DFT-r2SCAN gives the N-N pair (N_{i}–N_{i}) in monoclinic hafnium oxide (charge 0, C1 symmetry, local vibrational mode: the only one, mainly a stretch of N-N) (remark: its lab check passed, but had no case like this) a ¹⁴N → ¹⁵N isotope shift of the harmonic frequency with both defect N atoms substituted of -71.3 cm^-1.

r2SCAN+rVV10 gives monoclinic (P21/c) HfO2 with Ca on 6.25% of the cation sites and compensating vacancies on 3.12% of the O sites (clamped to the polar phase's (111) plane at +2% biaxial strain, in its own lowest orientation, one quasi-random Hf30Ca2O62 cell) a mean Born effective charge on Ca atoms of 2.55 e, a mean Born effective charge on Hf atoms of 5.09 e and a mean Born effective charge on O atoms of -2.54 e.